| compound | system | functional | remark | result |
|---|---|---|---|---|
| I41/amd TiO2 (anatase) as a freestanding (100) slab 8 cation layers thick | 2×1 slab model with a 72 Å² cross section, 2 NH3 added to each of its two faces | r²SCAN on r²SCAN+rVV10 geometries | not checked against measurements; sensitive to the arrangement of H | absolute electrostatic potential energy difference between the vacuum regions on either side of the slab 0.00 eV |
| SiO2 on Si(001) (model 4) | O atom (bonded to 1 H at 0.96 Å and 1 Si at 1.60 Å with an angle of 121°; 7.5 Å into the amorphous SiO2 from the interface) in a stack | r²SCAN ΔSCF on HSE06 geometries | atoms' shifts narrowly missed their lab check; one small model of the interface | O 1s binding energy shift relative to the average inside the amorphous SiO2 0.03 eV |